| formula | space group | method | polycrystalline longitudinal sound velocity [km/s] | S-wave velocity of the polycrystalline material [km/s] | Debye temperature (elastic) [K] |
|---|---|---|---|---|---|
| PtPd2Rh3O6 | C2/m | DFT-PBEsol | 5.511 | 2.484 | 366.8 |
| Hg3BeS4 | P-43m | PET-OMat-S (machine-learned potential) | 3.646 | 1.866 | 218.4 |
| AgLaCs2Br6 | Fm-3m | MACE-MPA-0 (machine-learned potential) | 2.585 | 1.253 | 123.1 |
| Mo5Ta3 | Im-3m | PET-OMat-S (machine-learned potential) | 5.098 | 2.455 | 322.2 |
| Ba2MgIn3 | Cm | DFT-PBEsol | 3.273 | 1.912 | 199.7 |
| Bi3Sr6I2Br | C2/m | HISS | 2.770 | 1.577 | 152.2 |
| PtYLiSi | F-43m | PET-OMat-S+D3(BJ) (machine-learned potential) | 4.630 | 2.272 | 300.7 |
| FeCo3Pt2 | P2/m | DFT-PBEsol | 5.164 | 2.718 | 391.8 |
| IrRuTaMg | F-43m | DFT (LDA) | 5.446 | 3.003 | 406.4 |
| MgZn2CdS3Se | Cm | DFT-PBEsol | 4.790 | 2.360 | 281.3 |
| TiNbSiGe3 | C2 | DFT-PBEsol | 6.451 | 3.927 | 520.5 |
| Ba4Tl3InBiAs3 | Cm | DFT-r2SCAN | 2.915 | 1.649 | 165.9 |
| Hf3InN4 | Pm-3m | DFT-r2SCAN | 5.768 | 3.195 | 463.9 |
| PtMgTe | F-43m | PET-MAD-S 1.6 (machine-learned potential) | 3.805 | 1.774 | 213.5 |
| GaAlIn4N6 | Pm | SevenNet-0 (machine-learned potential) | 5.932 | 3.155 | 431.7 |
| InCdF3 | Pm-3m | PET-MAD-S 1.6 (machine-learned potential) | 4.182 | 1.874 | 244.6 |
| Cu4AuLa | F-43m | PET-OMat-S (machine-learned potential) | 3.671 | 1.708 | 226.7 |
| Ti4BN3 | Pm-3m | PET-MAD-S 1.6 (machine-learned potential) | 9.763 | 5.861 | 897.3 |
| AuFe4Nb | F-43m | MACE-MPA-0 (machine-learned potential) | 5.265 | 2.851 | 398.6 |
| SnIrHfLi | F-43m | PET-OMAD-S (machine-learned potential) | 4.281 | 2.263 | 296.6 |
| In4ScLu3 | I4/mmm | DFT-PBEsol | 3.527 | 1.942 | 225.7 |
| RhAgCdH6 | F-43m | PET-OMAD-S (machine-learned potential) | 3.759 | 1.524 | 251.7 |
| GaAl4P3Se3 | Pmm2 | DFT-PBEsol | 5.338 | 3.008 | 354.7 |
| CuYTeS | Cm | DFT-PBEsol | 4.435 | 2.333 | 272.9 |
| Ga4Zr3LuLa2 | C222 | DFT-r2SCAN | 4.240 | 2.313 | 265.1 |
| MoV | Pm-3m | DFT-PBEsol | 6.315 | 2.980 | 414.1 |
| Pt3Co3Ru3V2Ta | P-1 | DFT-PBEsol | 6.028 | 3.458 | 485.8 |
| MoAg | P21/m | DFT-PBEsol | 5.046 | 2.523 | 334.5 |
| Sr2CaIn3Bi6 | C2/m | DFT-r2SCAN | 2.652 | 1.328 | 141.6 |
| Zn4TeSe3 | Cm | DFT-HSE06 | 3.308 | 1.571 | 171.2 |
| TiTaGe | Pmmn | DFT-PBEsol | 4.932 | 2.484 | 324.8 |
| BeMgGe2As3P | P1 | DFT-r2SCAN | 5.465 | 3.144 | 373.6 |